(1-ethyl-1,4-cyclohexadiene)(ethylbenzene)ruthenium adsorbed on a full inhibitor layer of acetic acid (bound by AcOH + OH* → C2H3O2* + H2O; 0.7 per nm²) on amorphous SiO2 with a methylated surface, used as a model of SiOCH, having 2.8 Si-CH3 and 1.4 OH per square nanometer (1.45 nm² supercell) was studied in ωB97M-V//r2SCAN+rVV10 (remark: not checked against measurements; crowded by its periodic images; one patch of a glass that a learned potential made; the slab may have a lower form), where its molecular adsorption energy (negative if bound) equals -0.90 eV.

(cyclopentadienyl)tris(dimethylamido)hafnium adsorbed on a full inhibitor layer of butanethiol (bound by BuSH → C4H9S* + ½ H2; 5.7 per nm²) on bare ruthenium(0001) (1.57 nm² supercell) was studied in r2SCAN+rVV10 (remark: not checked against measurements), where its molecular adsorption energy (negative if bound) equals -0.70 eV.